Computed values

ReAsO6 (No. 148)
functional: r2SCAN
strongest infrared line: 717 cm⁻¹
strength of the strongest infrared line: 4733 km/mol per formula unit
strength per volume of all the infrared lines: 197.32 km/mol per Å³
highest vibration at Γ, without the longitudinal shift: 982 cm⁻¹

AgTaO3 (No. 167)
functional: r2SCAN
strongest infrared line: 44 cm⁻¹
strength of the strongest infrared line: 2152 km/mol per formula unit
strength per volume of all the infrared lines: 162.19 km/mol per Å³
share of the strongest infrared line in the strength of all: 22 %
highest vibration at Γ, without the longitudinal shift: 927 cm⁻¹

Ca4Ga2As2S3 (R-3m)
functional: PBEsol
strongest infrared line: 230 cm⁻¹
strength of the strongest infrared line: 2100 km/mol per formula unit
strength per volume of all the infrared lines: 19.66 km/mol per Å³
share of the strongest infrared line in the strength of all: 43 %
highest vibration at Γ, without the longitudinal shift: 323 cm⁻¹

NaLiUO4 (Pnma)
functional: r2SCAN
remark: with a line 99% as strong at 373 cm⁻¹
strongest infrared line: 417 cm⁻¹

Ca3Co(CN)3 (No. 176)
functional: r2SCAN
strongest infrared line: 1720 cm⁻¹
strength of the strongest infrared line: 8312 km/mol per formula unit
strength per volume of all the infrared lines: 79.43 km/mol per Å³
share of the strongest infrared line in the strength of all: 69 %
highest vibration at Γ, without the longitudinal shift: 1799 cm⁻¹

TbSiBO5 (No. 14)
functional: r2SCAN
strongest infrared line: 1128 cm⁻¹
strength of the strongest infrared line: 1397 km/mol per formula unit
strength per volume of all the infrared lines: 82.49 km/mol per Å³
share of the strongest infrared line in the strength of all: 20 %
highest vibration at Γ, without the longitudinal shift: 1128 cm⁻¹

K2Ti2O5 (No. 12)
functional: r2SCAN+rVV10
strongest infrared line: 478 cm⁻¹
strength of the strongest infrared line: 2257 km/mol per formula unit
strength per volume of all the infrared lines: 60.82 km/mol per Å³
highest vibration at Γ, without the longitudinal shift: 910 cm⁻¹

NaLaNb4O12 (No. 6)
functional: r2SCAN
strongest infrared line: 111 cm⁻¹
strength of the strongest infrared line: 7385 km/mol per formula unit
strength per volume of all the infrared lines: 164.13 km/mol per Å³
share of the strongest infrared line in the strength of all: 19 %
highest vibration at Γ, without the longitudinal shift: 931 cm⁻¹

K2CoTlH6 (No. 225)
functional: PBE
strongest infrared line: 1284 cm⁻¹
strength of the strongest infrared line: 40221 km/mol per formula unit
strength per volume of all the infrared lines: 322.04 km/mol per Å³
share of the strongest infrared line in the strength of all: 92 %
highest vibration at Γ, without the longitudinal shift: 1682 cm⁻¹

CaLaH5 (No. 160)
functional: PBEsol
strongest infrared line: 621 cm⁻¹
strength of the strongest infrared line: 9166 km/mol per formula unit
strength per volume of all the infrared lines: 219.66 km/mol per Å³
share of the strongest infrared line in the strength of all: 51 %
highest vibration at Γ, without the longitudinal shift: 1133 cm⁻¹

Ti(SCN)2Cl2 (No. 2)
functional: r2SCAN+D4
strongest infrared line: 2060 cm⁻¹
strength of the strongest infrared line: 12196 km/mol per formula unit
strength per volume of all the infrared lines: 89.87 km/mol per Å³
share of the strongest infrared line in the strength of all: 74 %
highest vibration at Γ, without the longitudinal shift: 2082 cm⁻¹

Na3Y(BO3)2 (P21/c)
functional: r2SCAN
strongest infrared line: 1232 cm⁻¹
strength of the strongest infrared line: 2957 km/mol per formula unit
strength per volume of all the infrared lines: 62.89 km/mol per Å³
share of the strongest infrared line in the strength of all: 33 %
highest vibration at Γ, without the longitudinal shift: 1387 cm⁻¹